When a neutral Co vacancy defect in cobalt aluminide [Pm-3m] (reference state for the removed atom: pure Co) is calculated with RPBE on rescaled r2SCAN geometries (remark: not checked against measurements; run without spin, though r2SCAN would give the crystal moments), the E_f is 0.9 eV.

When a neutral Al vacancy defect in niobium trialuminide [I4/mmm] (most favorable of the nonequivalent Al sites, with pure Al as the reference for the removed atom) is calculated with r2SCAN+rVV10 on rescaled r2SCAN geometries (remark: not checked against measurements), the E_f is 2.5 eV.

When a neutral Si vacancy defect in titanium disilicide [Fddd] (reference state for the removed atom: pure Si) is calculated with RPBE on rescaled r2SCAN geometries (remark: not checked against measurements), the E_f is 2.4 eV.

When a neutral Al vacancy defect in ruthenium aluminide [Pm-3m] (reconstructed defect, one ruthenium atom vacating its site to become an antisite on the aluminum sublattice, elemental reference state for the missing Al) is calculated with r²SCAN (remark: not checked against measurements), the E_f is 3.9 eV.